DFT results

[DFT-r2SCAN] ordered Sr₀.₅Ca₁.₅Pt [Pmc2₁, orthorhombic]: calculated band gap = 0.00 eV